| Compound | Case | Functional | Remark | Shortest adsorbate–surface Se–Ru distance [Å] | Longest Se–Ru bond length to the surface [Å] | Δz above the uppermost heavy atom of the adsorbate-free surface [Å] |
|---|---|---|---|---|---|---|
| Ru(0001) (clean surface) | Se atom (bonded to 3 Ru of the surface) of reacted H2Se (split into Se (on Ru) and 2 × H (on Ru)), adsorption density 0.99 nm⁻² | r2SCAN+rVV10 | other products may be lower | 2.43 | 2.45 | 1.9 |